Calculated properties

We ran r²SCAN on cubic Sc$_{3}$ZrP$_{3}$ (P2$_{1}$3, No. 198) and found that its R(450 nm) is 35 %, its R(550 nm) is 40 %, its R(633 nm) is 48 % and its R(650 nm) is 49 %. We ran r²SCAN on Mg2MoIr5B2 (P4/mbm) and found that its R(450 nm) is 51 %, its R(550 nm) is 49 %, its R(633 nm) is 49 % and its R(650 nm) is 50 %.